Calculations on (1,3-cyclohexadiene)(p-cymene)ruthenium adsorbed on a full inhibitor layer of acetic acid (bound by AcOH → C2H3O2* + ½ H2; 7.6 per nm²) on bare Ru(0001) (1.57 nm² cell) with r²SCAN+rVV10 yield an interatomic distance of the closest molecule–inhibitor hydrogen–hydrogen pair of 2.14 angstrom, a vertical distance of the precursor's Ru above the undisturbed layer's highest heavy atom of 4.9 angstrom and a net Bader charge on the adsorbed molecule of 0.01 e. With r²SCAN+rVV10, we obtain for bis(ethylbenzene)molybdenum adsorbed on a full inhibitor layer of acetylacetone (enol) (bound by Hacac → C5H7O2* + ½ H2; 2.7 per nm²) on bare (110) face of tungsten (supercell area of 1.48 nm²) an interatomic distance of the closest molecule–inhibitor hydrogen–hydrogen pair of 2.21 angstrom, a vertical distance of the precursor's Mo above the undisturbed layer's highest heavy atom of 3.7 angstrom and a net Bader charge on the adsorbed molecule of 0.15 e.